Computed values

With r²SCAN, we obtain for Sr2GeO4 (I4/mmm) an electrons per atom (filled shells, Ge 4s) of 0.6, a band centre from the valence band top (filled shells, Ge 4s) of -7.54 eV, an electrons per atom (filled shells, Ge 4p) of 0.9, a band centre from the valence band top (filled shells, Ge 4p) of -4.43 eV, an electrons per atom (filled shells, O 2p) of 5.2 and a band centre from the valence band top (filled shells, O 2p) of -1.82 eV.